Simulation summary

A-lanthanum sesquioxide, complex of substitutional silicon on the lanthanum site and substitutional strontium on the lanthanum site, charge -2 | DFT (r2SCAN) | Bader charge on a single O atom at 3.3 Å from the defect centre -1.39 e | Bader charge on a single O atom at 3.5 Å from the defect centre -1.55 e | O Bader charge averaged over 2 atoms located 3.6 Å from the center of the defect -1.36 e | Bader charge on a single La atom at 3.8 Å from the defect centre 2.07 e | O Bader charge averaged over 2 atoms located 4.1 Å from the center of the defect -1.38 e | Bader charge on a single La atom at 4.5 Å from the defect centre 2.08 e
(101) surface of α-cristobalite SiO2 with a single-silanol density of 4.9 nm⁻², surface O atom (bonded to Si, and to V of the adsorbate; 0.3 Å below the adsorbate-free surface's top heavy atom) beside the adsorbed product of the step O-VO(OiPr)2* + H → O-VO(OiPr)* + iPrOH (earlier: VO(OiPr)3 binds at O-H and loses OiPr as iPrOH), coverage 0.61 per nm² | r²SCAN on r²SCAN+rVV10 geometries (remark: the product may have lower forms) | net Bader charge of the oxygen atom in the ground state -1.45 e | atoms-in-molecules (AIM) charge on O with the core vacancy present and its charge counted -0.83 e
amorphous HfO2 surface with OH at an areal density of 6.7 nm⁻², O atom (in C7H12HfNO; bonded to H and Hf, and to Hf of the surface) of the adsorbed product of the step O-Hf(C5H5)(NMe2)2* + H2O → O-Hf(C5H5)(NMe2)(OH)* + HNMe2 (earlier: HfCp(NMe2)3 binds at O-H and loses NMe2 as HNMe2), coverage 0.84 per nm² | r²SCAN on r²SCAN+rVV10 geometries (remark: one small patch, and a learned potential made the glass; the product may have lower forms) | net Bader charge of the oxygen atom in the ground state -1.29 e | atoms-in-molecules (AIM) charge on O with the core vacancy present and its charge counted -0.98 e | increase in the adsorbate's Bader electron population with the core hole (an overestimate of the charge transfer) 0.19
bare NiSi(010), in the setting Pnma, whose b is the shortest axis, O atom (bonded to C and Ti) of intact adsorbed Ti(OMe)4, coverage 0.89 per nm² | r²SCAN on r²SCAN+rVV10 geometries (remark: the thin slab distorts; the surface is metastable, as it has a lower form; partly dissociated, with a bond stretched by over 18%) | net Bader charge of the oxygen atom in the ground state -1.13 e | atoms-in-molecules (AIM) charge on O with the core vacancy present and its charge counted -0.70 e | increase in the adsorbate's Bader electron population with the core hole (an overestimate of the charge transfer) 0.70